Computed values

According to r²SCAN molecular dynamics, the recoil ejection of Zr from the surface of (001)-oriented fluorinated monoclinic ZrO2 with 7.5 bridging F per nm² (kick along the outward normal to the Zr atom, which has 4 Zr-O and 2 Zr-F bonds to the surface and lies 1.14 Å below the highest atom, 1.07 nm² cell at 0 K, one trajectory after a recoil of 13.94 eV, the departing fragment being the kicked atoms with any ligands that hung on them, less any that have broken away) has a F_restore on the departing fragment, t = 9.81 fs of 6.29 eV/Å, a F_restore on the departing fragment, t = 21.28 fs of 4.84 eV/Å, a F_restore on the departing fragment, t = 34.53 fs of 4.74 eV/Å, a F_restore on the departing fragment, t = 47.63 fs of 3.53 eV/Å, a F_restore on the departing fragment, t = 68.25 fs of 5.28 eV/Å and a F_restore on the departing fragment, t = 98.56 fs of 1.17 eV/Å.

At the r²SCAN molecular dynamics level, the recoil ejection of MoN from the surface of molybdenum (100) (clean starting surface, added nitrogen coverage 1.3 nm⁻²) (MoN incl. shared ligands, outward surface-normal recoil of 8.047 eV (one trajectory), 9 Mo-Mo and 4 N-Mo surface bonds, Mo 0.60 Å below the top atom, 0.79 nm² cell, 0 K, fragment: kicked atoms plus attached ligands, detached ones removed) shows a F_restore on the departing fragment, t = 190.84 fs of 0.47 eV/Å and a F_restore on the departing fragment, t = 202.06 fs of 0.24 eV/Å.

At the r²SCAN molecular dynamics level, the recoil ejection of SiCl from the surface of β-Si3N4 (0001) with surface densities of 6.0 Cl and 6.0 NH per square nanometre (33.22 eV kick of the SiCl group as a whole away from the surface along its normal, attached through 3 Si-N bonds, Si 1.80 Å below the topmost atom, 1.50 nm² cell at 0 K, one trajectory, fragment = kicked atoms with any co-departing ligands, minus dropped ones) shows a F_restore on the departing fragment, t = 43.42 fs of 3.12 eV/Å, a F_restore on the departing fragment, t = 50.99 fs of 2.68 eV/Å, a F_restore on the departing fragment, t = 58.83 fs of 1.61 eV/Å, a F_restore on the departing fragment, t = 101.38 fs of 0.50 eV/Å and a F_restore on the departing fragment, t = 119.38 fs of 0.20 eV/Å.

At the r²SCAN molecular dynamics level, the recoil ejection of F from the surface of H/Si(111) (initially one H atop each surface Si) with 3.5 × 10¹⁴ cm⁻² of added HF (kick along the outward normal to the F atom, which has 1 F-Si bond to the surface and lies 0.28 Å below the highest atom, 1.15 nm² cell at 0 K, one trajectory after a recoil of 4.66 eV, the departing fragment being the kicked atoms with any ligands that hung on them, less any that have broken away) (remark: may be off, as the trajectory didn't conserve energy well) shows a F_restore on the departing fragment, t = 8.06 fs of 3.08 eV/Å, a F_restore on the departing fragment, t = 17.01 fs of 3.97 eV/Å, a F_restore on the departing fragment, t = 36.51 fs of -0.07 eV/Å, a F_restore on the departing fragment, t = 56.01 fs of 3.32 eV/Å, a F_restore on the departing fragment, t = 146.01 fs of 2.38 eV/Å and a F_restore on the departing fragment, t = 285.51 fs of 0.75 eV/Å.

According to r²SCAN molecular dynamics, the recoil ejection of Hf from the surface of amorphous HfO2 with 6.7 OH per nm² (kick along the outward normal to the Hf atom, which has 7 Hf-O bonds to the surface and lies 4.27 Å below the highest atom, 1.19 nm² cell at 0 K, one trajectory after a recoil of 27.55 eV, the departing fragment being the kicked atoms with any ligands that hung on them, less any that have broken away) (remark: a learned potential made the glass) has a F_restore on the departing fragment, t = 10.3 fs of 5.65 eV/Å, a F_restore on the departing fragment, t = 19.3 fs of 5.15 eV/Å, a F_restore on the departing fragment, t = 29.8 fs of 4.73 eV/Å, a F_restore on the departing fragment, t = 40.3 fs of 4.85 eV/Å, a F_restore on the departing fragment, t = 52.3 fs of 4.51 eV/Å and a F_restore on the departing fragment, t = 65.8 fs of 5.85 eV/Å.